Within r2SCAN, Mg2TaIn (space group P4/mmm) (on the lattice of Mg2HfIn) is found to have a basal-plane ρλ of 20.68 10⁻¹⁶ Ω m² and a ρλ along the c-axis of 20.38 10⁻¹⁶ Ω m².

NbSbS (space group Immm) was studied in BEEF-vdW, where its computed energy band gap equals 0.0 eV.

Within HSE06, monoclinic In₃Cr₂NiO₆ (space group C2/m) (remark: not the ground state) is found to have a cell volume per atom of 13 Å3/atom.

Within AFQMC, monoclinic CaClBr (space group P2₁/m) is found to have a cohesive energy of 4.098 eV/atom.